Simulation summary

the gas-phase ion-pair formation e⁻ + AlMe2(NC4H8) → AlMe(NC4H8)⁺ + CH3⁻ + e⁻, ligand: pyrrolidino | CCSD(T)//ωB97X-D3(BJ) (remark: not checked against measurements) | thermochemical threshold at 0 K 9.68 eV
gas-phase ion-pair formation e⁻ + CrCpF → CrF⁺ + Cp⁻ + e⁻ | CCSD(T)//ωB97X-D3(BJ) (remark: not checked against measurements) | thermochemical threshold at 0 K 9.62 eV
gas-phase dissociative electron capture by TiCl3[MeC(NMe)2] yielding TiCl3⁻ and neutral MeC(NMe)2, Me-amd: N,N'-dimethylacetamidinato | B2GP-PLYP-D3(BJ)//ωB97X-D3(BJ) (remark: not checked against measurements) | thermochemical threshold at 0 K 1.93 eV
the gas-phase ion-pair formation e⁻ + Mo(CO)(PH3) → Mo(PH3)⁻ (as loosely held pieces) + CO⁺ + e⁻ | ωB97M-V//ωB97X-D3(BJ) (remark: not checked against measurements; a ground state's spin is unsure; the neutral has a lower form) | thermochemical threshold at 0 K 14.78 eV
gas-phase dissociative ionization e⁻ + CoCp(NCMe) → Co(NCMe) + Cp⁺ + 2 e⁻, NCMe: acetonitrile | r2SCAN-D4//ωB97X-D3(BJ) (remark: not checked against measurements; a ground state's spin is unsure) | thermochemical threshold at 0 K 12.18 eV
the gas-phase ion-pair formation e⁻ + AsMe2(NEtMe) → AsMe2⁻ + NEtMe⁺ (rearranged) + e⁻ | CCSD(T)//ωB97X-D3(BJ) (remark: not checked against measurements) | thermochemical threshold at 0 K 6.99 eV
the gas-phase dissociative ionization e⁻ + TiF2(NMe2)2 → TiF2(NMe2) + NMe2⁺ (rearranged) + 2 e⁻ | PBE0-D3(BJ)//ωB97X-D3(BJ) (remark: not checked against measurements) | thermochemical threshold at 0 K 8.93 eV
gas-phase dissociative ionization e⁻ + GaF3(SMe2) → GaF2(SMe2) + F⁺ + 2 e⁻ | CCSD(T)//ωB97X-D3(BJ) (remark: not checked against measurements) | thermochemical threshold at 0 K 22.98 eV
gas-phase dissociative electron attachment e⁻ + Si(OMe)3(dmae) → Si(OMe)3⁻ + dmae, dmae: 2-dimethylaminoethoxo | PBE0-D3(BJ)//ωB97X-D3(BJ) (remark: not checked against measurements) | thermochemical threshold at 0 K 3.66 eV
the gas-phase dissociative ionization e⁻ + Pd(OH)(Me-amd) → Pd(Me-amd) + OH⁺ + 2 e⁻, Me-amd: N,N'-dimethylacetamidinato | B2GP-PLYP-D3(BJ)//ωB97X-D3(BJ) (remark: not checked against measurements) | thermochemical threshold at 0 K 15.98 eV
gas-phase ion-pair formation e⁻ + Y(OH)(OEt)2 → Y(OH)(OEt)⁺ + OEt⁻ + e⁻ | PBE0-D3(BJ)//ωB97X-D3(BJ) (remark: not checked against measurements) | thermochemical threshold at 0 K 8.53 eV
the gas-phase dissociative ionization e⁻ + Cr(CO)5(NH3) → Cr(CO)5 + NH3⁺ + 2 e⁻ | B2GP-PLYP-D3(BJ)//ωB97X-D3(BJ) (remark: not checked against measurements) | thermochemical threshold at 0 K 11.46 eV
gas-phase dissociative electron attachment e⁻ + LaH(tBu)2 → La(tBu)2⁻ (rearranged) + H | r2SCAN-D4//ωB97X-D3(BJ) (remark: not checked against measurements) | thermochemical threshold at 0 K 2.30 eV
gas-phase dissociative ionization e⁻ + AuMe(PMe3) → Au(PMe3) + CH3⁺ + 2 e⁻ | CCSD(T)//ωB97X-D3(BJ) (remark: not checked against measurements) | thermochemical threshold at 0 K 13.06 eV
gas-phase ion-pair formation e⁻ + SiCl(NMe2)2 → SiCl(NMe2)⁻ + NMe2⁺ (rearranged) + e⁻ | B2GP-PLYP-D3(BJ)//ωB97X-D3(BJ) (remark: not checked against measurements) | thermochemical threshold at 0 K 7.51 eV
gas-phase dissociative ionization e⁻ + Ti(OMe)3(OSiMe3) → Ti(OMe)2(OSiMe3) + OCH3⁺ (rearranged) + 2 e⁻ | PBE0-D3(BJ)//ωB97X-D3(BJ) (remark: not checked against measurements) | thermochemical threshold at 0 K 11.25 eV